β-Si3N4(0001) with 6.0 Si-H and 6.0 NH per nm², reaction Si-H* + MoCl5 → Si-Cl* + MoHCl4, 1.50 nm² cell
functional: r2SCAN+rVV10
Si–Cl separation at the saddle point for the bond that forms: 2.35 Å
Mo–H separation at the saddle point for the bond that forms: 1.72 Å
d_TS(Si–H) of the bond cleaved in the reaction: 2.03 Å
d_TS(Mo–Cl) of the bond cleaved in the reaction: 2.55 Å
lower bound on ν_imag of the transition state: 109 cm-1
ΔE_ZPE of the transition state with respect to the isolated reactants: -0.01 eV

Si(100)-2×1:Cl, with a single Cl on every dimer atom, reaction Cl* + Si3H8 → H* + SiH(SiH3)2Cl, 1.18 nm² periodic slab model
functional: r2SCAN+rVV10
Si–Cl separation at the saddle point for the bond that forms: 2.56 Å
H–Si separation at the saddle point for the bond that forms: 1.65 Å
d_TS(Cl–Si) of the bond cleaved in the reaction: 2.38 Å
d_TS(Si–H) of the bond cleaved in the reaction: 1.73 Å
lower bound on ν_imag of the transition state: 221 cm-1
ΔE_ZPE of the transition state with respect to the isolated reactants: 0.00 eV